Crystal  Symmetry  System  Theory  Remark  Result
AuCu2SbS4  I-42m  +2% uniaxial strain along [001], other dimensions held  HSE06  doubtful  computed minimum direct energy gap 0.525 eV
CuIn  P6/mmm  -  SCAN  -  D(E) averaged from about 0.2 eV below to about 0.2 eV above E_F 0.309 states/eV per atom